DFT results

When titanium on the zinc site (TiZn) in zincblende ZnTe (lowest-energy configuration for each charge state) is calculated with DD-r²SCAN (remark: not checked against measurements), the isotropic elastic dipole in charge state 0 (positive for lattice expansion) is 3.6 eV.